Calculated properties

HSE06 ΔSCF run on SiO2 on (1-100) 4H-SiC, C atom (bonded to 3 Si at 1.78 to 1.79 Å; 0.0 Å from the defect's centre; 0.2 Å into the 4H-SiC from the interface) at a C dangling bond (backed by three Si) (charge -1; 0.2 Å into the 4H-SiC from the interface) in a stack (remark: atoms' shifts narrowly missed their lab check; one small model of the interface) finished: C 1s core-level shift relative to the same atom in the defect-free structure = -2.51 eV
r²SCAN ΔSCF on r²SCAN+rVV10 geometries run on bare (010) surface of NiSi (space group Pnma, b < a and b < c), C atom (bonded to 3 H and O) of intact adsorbed MeOH, adsorption density 0.89 nm⁻² (remark: not checked against measurements; the thin slab distorts; the surface is metastable, as it has a lower form) finished: core-level C 1s binding-energy shift (relative to C bonded to 3 H and O in gaseous MeOH, after adding the adsorbate-free surface's work function) = -0.73 eV, initial-state part of the C 1s shift (relative to C bonded to 3 H and O in gaseous MeOH, after adding the adsorbate-free surface's work function) = 1.92 eV, final-state (screening) part of the C 1s shift (relative to C bonded to 3 H and O in gaseous MeOH, after adding the adsorbate-free surface's work function) = -2.65 eV